Computed values

With HISS, we obtain for a Si dangling bond (backed by two Si and one Ge) with added F near the interface of nitrided SiO2 on Si0.75Ge0.25(110) strained to Si (1.0 Å from interface 2 on the Si0.75Ge0.25 side) (remark: one site in one model; the site was built around H, so may be tight; a lower structure may be missing; not checked against measurements) an energy of reaction for passivation, with the atomic chemical potential fixed by F2 molecules and EF at the centre of the Si0.75Ge0.25 band gap (negative if energy is released) of -5.06 eV and a reaction energy for defect + HF → passivated defect + 1/2 H2 (negative if exothermic), Fermi level at midgap of Si0.75Ge0.25 of -2.02 eV. Calculations on a Si dangling bond with three N back-bonds plus an added F atom near the interface between Si3N4 and the polar faces of Al0.25Ga0.75N (Al0.25Ga0.75N(000-1)/a-Si3N4, N face, interface 2, distance 5.1 Å into a-Si3N4) with HSE06 (remark: one site in one model; the site was built around H, so may be tight; a lower structure may be missing; not checked against measurements) yield an energy of reaction for passivation, with the atomic chemical potential fixed by F2 molecules and EF at the centre of the Al0.25Ga0.75N band gap (negative if energy is released) of -5.71 eV and a reaction energy for defect + HF → passivated defect + 1/2 H2 (negative if exothermic), Fermi level at midgap of Al0.25Ga0.75N of -2.81 eV. Calculations on a Ga dangling bond (backed by two As and one O) with added F near the interface of Al2O3 on Ga-terminated GaAs(001) (0.7 Å into the GaAs from interface 1, its upper cation-terminated (001) face against Al2O3) with r²SCAN (remark: one site in one model; the site was built around H, so may be tight; a lower structure may be missing; the passivant also bonds to other atoms; not checked against measurements) yield an energy of reaction for passivation, with the atomic chemical potential fixed by F2 molecules and EF at the centre of the GaAs band gap (negative if energy is released) of -4.76 eV and a reaction energy for defect + HF → passivated defect + 1/2 H2 (negative if exothermic), Fermi level at midgap of GaAs of -1.94 eV. Calculations on Si_3≡Si• + F near the HfSiO4/Si(001) interface (0.7 Å deep in Si, interface 1, top HfSiO4/Si(001) interface) with HSE06 (remark: one site in one model; the site was built around H, so may be tight; a lower structure may be missing; not checked against measurements) yield a passivation energy relative to F2 molecules (negative if exothermic) with the Fermi level at Si midgap of -4.69 eV and a reaction energy ΔE of defect + HF → passivated defect + 1/2 H2 (Fermi level at Si midgap, negative when exothermic) of -1.79 eV. Calculations on V_O–F complex near the a-Al2O3/a-SiO2 interface (1.7 Å into the a-SiO2 from interface 1) with HSE06 (remark: one site in one model; not checked against measurements) yield a passivation reaction energy at the midgap Fermi level of amorphous Al2O3, chemical potential set by F2 molecules (negative if exothermic) of -5.60 eV and an energy change on passivation from HF, evolving 1/2 H2, with the Fermi level at midgap of amorphous Al2O3 (exothermic < 0) of -2.69 eV. Calculations on a Si dangling bond (backed by two Si and one Ge) with added F near the interface of HfO2/SiO2 on Si0.5Ge0.5(001) strained to Si (0.6 Å into Si0.5Ge0.5 from interface 4, bottom Si0.5Ge0.5 (001) face / SiO2) with HISS (remark: one site in one model; the site was built around H, so may be tight; a lower structure may be missing; not checked against measurements) yield an energy of reaction for passivation, with the atomic chemical potential fixed by F2 molecules and EF at the centre of the Si0.5Ge0.5 band gap (negative if energy is released) of -4.84 eV and a reaction energy for defect + HF → passivated defect + 1/2 H2 (negative if exothermic), Fermi level at midgap of Si0.5Ge0.5 of -1.79 eV. With HISS, we obtain for tin on the gallium site with added fluorine near the interface of a-HfO2 on a-InGaZnO4 (1.1 Å into the a-InGaZnO4 from interface 1) (remark: one site in one model; a lower state of another sort isn't counted; the passivant doesn't stay bonded at the defect; includes a wider rearrangement of the stack; not checked against measurements) a passivation reaction energy at the midgap Fermi level of amorphous InGaZnO4, chemical potential set by F2 molecules (negative if exothermic) of -2.51 eV and an energy change on passivation from HF, evolving 1/2 H2, with the Fermi level at midgap of amorphous InGaZnO4 (exothermic < 0) of 0.53 eV. Calculations on a V_O–F pair near the SiO2/GaN heterointerface on the polar faces (GaN(000-1)/a-SiO2, N face, interface 2, distance 1.4 Å into a-SiO2) with HISS (remark: one site in one model; includes a wider rearrangement of the stack; not checked against measurements) yield an energy of reaction for passivation, with the atomic chemical potential fixed by F2 molecules and EF at the centre of the GaN band gap (negative if energy is released) of -3.84 eV and a reaction energy for defect + HF → passivated defect + 1/2 H2 (negative if exothermic), Fermi level at midgap of GaN of -0.80 eV. Calculations on an O vacancy with added F near the interface of HfO2 on Si(001) (2.7 Å into the amorphous HfO2 from interface 1, the upper (001) face of Si against HfO2) with HISS (remark: one site in one model; a nearby site is lower; a lower state of another sort isn't counted; a lower structure may be missing; not checked against measurements) yield a passivation energy relative to F2 molecules (negative if exothermic) with the Fermi level at Si midgap of -5.18 eV and a reaction energy ΔE of defect + HF → passivated defect + 1/2 H2 (Fermi level at Si midgap, negative when exothermic) of -2.14 eV. Calculations on a missing sulfur atom with 2 added fluorine atoms near the monolayer-WS2/amorphous-HfO2 interface (at a depth of 1.5 Å in single-layer WS2 from interface 1) with HSE06+D3(BJ) (remark: one site in one model; includes a wider rearrangement of the stack; not checked against measurements) yield a ΔE_rxn for passivation against F2 molecules at a mid-gap EF of monolayer WS2 (negative exothermic) of -5.72 eV and a passivation reaction energy (negative if exothermic) from 2 HF, releasing H2 (Fermi level at mid-gap of monolayer WS2) of 0.09 eV. With r²SCAN, we obtain for an Si₂=N• dangling bond with added F near the polar-face Si3N4/GaN interface (GaN(0001)/a-Si3N4, Ga face, interface 1, distance 5.4 Å into a-Si3N4) (remark: one site in one model; the site was built around H, so may be tight; a lower structure may be missing; the passivant doesn't stay bonded at the defect; the defect moves or rebonds away from this site; not checked against measurements) an energy of reaction for passivation, with the atomic chemical potential fixed by F2 molecules and EF at the centre of the GaN band gap (negative if energy is released) of -2.44 eV and a reaction energy for defect + HF → passivated defect + 1/2 H2 (negative if exothermic), Fermi level at midgap of GaN of 0.38 eV. Calculations on oxygen vacancy with 2 incorporated fluorine atoms near the interface of amorphous HfO2 on amorphous SiO2 (1.5 Å into the a-SiO2 from interface 1) with HISS (remark: one site in one model; not checked against measurements) yield a passivation reaction energy at the midgap Fermi level of amorphous HfO2, chemical potential set by F2 molecules (negative if exothermic) of -8.41 eV and a reaction energy of defect + 2 HF → passivated defect + H2 (negative if exothermic), Fermi level at mid-gap of amorphous HfO2 of -2.33 eV.